1. cubic CsRbPtI₆ (F4̄3m, no. 216): HSE06@PBE calculated direct band gap 1.228 eV